DFT results

| Compound | Case | Functional | Remark | Reaction energy ΔE for V_O (charge 0) + ½N2 → filled site (charge -1) with E_F at the conduction band minimum (negative if favourable) [eV] | Reaction energy ΔE for V_O (charge +2) + ½N2 → filled site (charge -1) with E_F at the conduction band minimum (negative if favourable) [eV] |
|---|---|---|---|---|---|
| nitrogen-on-oxygen substitutional defect in InGaZnO4 (amorphous, 270 K/ps cooling) | oxygen site, nearest neighbors in the defect-free cell: Ga 1.88 Å, In 2.08 Å, Zn 2.28 Å, In 2.36 Å | HISS | a learned potential made the glass; not checked against measurements, and a related check on crystals missed; one site in one model | -0.17 | -1.20 |